La4AlGa3 (C2/m) was studied in LDA (remark: doubtful: it includes the strain energy of another functional's geometry), where its energy relative to the composition-weighted average of LaAl and LaGa in their Cmcm forms equals -16.65 meV/atom.